Computed values

MgZnO$_{2}$ (Pmc21) with 12.5% of the Zn sites occupied by Ga (2.6×10²¹ cm⁻³), long-range-ordered alloy, regularly spaced neutral dopants, constrained to the pristine r2SCAN cell, no SO coupling by DFT (r2SCAN) (remark: not checked against measurements) => ε$_{F}$ − ε$_{c}$ for rigid undoped-host bands at matched electron concentration 1.563 eV, D(E$_{F}$) for rigid bands of the pure host at matched electron density 3.4e+21 per eV per cm³
O-substituted cubic BN (F-43m) ([O] = 5.3×10²¹ cm⁻³, 6.25% of N sites), non-SOC calculation, ordered array of neutral impurities, host at its undoped r2SCAN lattice constants by DFT (r2SCAN) (remark: not checked against measurements) => Fermi energy above the conduction band edge for jellium doping of the pure host to the same electron density 1.132 eV
Te-doped Si$_{3}$Ge (P-4m2, 0.521% of Si sites substituted, 1.9×10²⁰ cm⁻³), chemically ordered alloy, neutral supercell dopants, site coordinated by 2 Si + 2 Ge, host r2SCAN lattice constants, mm2 site symmetry, SOC neglected by LAK on r2SCAN geometries (remark: not checked against measurements; another form is close in energy, and other methods may prefer it; the sampled k-points may miss some valleys) => E$_{F}$ − E$_{CBM}$ 0.196 eV
Br-doped InGaZnO$_{4}$ (R3m, 6.25% of O sites substituted, 3.1×10²¹ cm⁻³), Ga–Zn layer-segregated crystal, periodically repeated neutral dopant, 3m-symmetric site next to 1 Ga and 3 Zn, fixed undoped r2SCAN cell, no spin–orbit coupling by TASK on r2SCAN geometries (remark: not checked against measurements; the structure may be peculiar to so small a cell) => Fermi energy above the conduction band edge for jellium doping of the pure host to the same electron density 1.933 eV
α-Ga$_{2}$O$_{3}$ (R-3c) doped with Si on 3.12% of the Ga sites (1.3×10²¹ cm⁻³), non-SOC calculation, ordered array of neutral impurities, host at its undoped r2SCAN lattice constants by HSE06 on r2SCAN geometries (remark: not checked against measurements) => Fermi energy above the conduction band edge for jellium doping of the pure host to the same electron density 1.335 eV
α-Ga2O3 (R-3c) with Si on 1.56% of the Ga sites (6.5×10²⁰ cm⁻³), periodic array of neutral dopants, at the undoped r2SCAN lattice, no spin-orbit coupling by DFT (r2SCAN) (remark: not checked against measurements) => E$_{F}$ − E$_{CBM}$ 0.882 eV
Br_S-doped HfS$_{2}$ (P-3m1) at 5.56% site fraction, 1.7×10²¹ Br/cm³, bulk layered material, ordered neutral dopants, lattice constants fixed at pristine r2SCAN+rVV10 values, SOC neglected by LAK on r2SCAN+rVV10 geometries (remark: not checked against measurements) => ε$_{F}$ − ε$_{c}$ for rigid undoped-host bands at matched electron concentration 0.179 eV, D(E$_{F}$) for rigid bands of the pure host at matched electron density 1.6e+22 per eV per cm³
2H-CdS (P6₃mc) doped with Br at 6.25% of the S sites (1.2×10²¹ Br per cm³), periodically repeated neutral impurity, at the pure host's r2SCAN+rVV10 lattice constants, SOC not included by DFT (r2SCAN) (remark: not checked against measurements) => E$_{F}$ − E$_{CBM}$ 1.327 eV